DFT results

We ran r2SCAN on HSE06 geometries on the Cu-C pair (Cu$_\text{i}$–C$_\text{Si}$) in alpha-quartz SiO$_2$ (P3$_2$21) (charge 0, spin 1/2, about C2 symmetry, nucleus: O with 2 Si at 1.61 Å, 3.14 Å from the atom with the most spin, mean of 2 alike) (remark: in a test radical the isotropic part was over 25% off the all-electron value) and found that its isotropic hyperfine interaction with the oxygen-17 nucleus is -1.43 MHz and its ¹⁷O dipolar hyperfine coupling T (A∥ = a$_{iso}$ + 2T) is -0.59 MHz.

We ran r2SCAN on HSE06 geometries on an Al vacancy defect in theta-Al$_2$O$_3$ (charge 0, spin 3/2, on the Al site with 4 O at a mean 1.77 Å, about C2 symmetry, nucleus: O with 3 Al at 1.80 to 1.93 Å, 3.06 Å from the atom with the most spin, mean of 2 alike) (remark: the ground state is unsure; in a test radical the isotropic part was over 25% off the all-electron value) and found that its isotropic hyperfine interaction with the oxygen-17 nucleus is -23.9 MHz and its ¹⁷O dipolar hyperfine coupling T (A∥ = a$_{iso}$ + 2T) is -25.2 MHz.

When Co on Hf's site in monoclinic HfO2 (P21/c) (charge 0, spin 5/2, about C1 symmetry, nucleus: O with 1 Co at 1.85 Å and 2 Hf at 2.09 to 2.16 Å, 1.85 Å from the atom with the most spin) is calculated with PBEsol on HSE06 geometries (remark: a lower, rearranged state exists), the isotropic hyperfine interaction with the oxygen-17 nucleus is -15.5 MHz, the ¹⁷O dipolar hyperfine coupling T (A∥ = a$_{iso}$ + 2T) is 3.43 MHz, the e²qQ/h for ¹⁷O is -1.39 MHz and the spin density integrated over the atom's Voronoi cell is 0.393 electrons.